Calculated properties

When collinsite (Ca₂Mg(PO₄)₂·2H₂O) is calculated with DFT (r2SCAN), the bulk over shear modulus is 1.69, the longitudinal sound speed is 7.29 km/s, the transverse sound speed is 4.19 km/s, the mean sound speed is 4.65 km/s, the Debye temperature is 649 K and the minimum lattice thermal conductivity is 1.9 W/(m K).